We ran ωB97X-D3(BJ) on gaseous Mo(NtBu)2(OH) (name: bis(tert-butylimido)(hydroxo)molybdenum) and found that its zero-point energy is 7.284 eV.
We ran r2SCAN on a Zn atom (bonded to 4 O; 3.14 Å from the defect) at interstitial H (charge +1; as a hydroxyl; nearest metals Ga at 2.5 Å, Zn at 2.7 Å, Zn at 2.7 Å, In at 2.8 Å and Zn at 2.8 Å) in amorphous InGaZnO4 quenched at 3 K/ps (remark: such values missed their lab check; a learned potential made the glass) and found that its quadrupole coupling C_Q of ⁶⁷Zn is -11.0 MHz and its field-gradient asymmetry η is 0.67.